{"compound": "InGaZnO4 in a low-density amorphous state at 4.75 g/cm³", "system": "Zn atom (bonded to 4 O; 3.91 Å from the defect) at interstitial H (charge -1; as H on metal; nearest metals Ga at 1.5 Å, Ga at 3.6 Å, Ga at 3.6 Å and Zn at 3.9 Å)", "method": "LAK on r²SCAN geometries", "remark": "such values missed their lab check; a learned potential made the glass; usually not the lowest form at this charge", "zinc-67 quadrupolar coupling C_Q [MHz]": -22.1}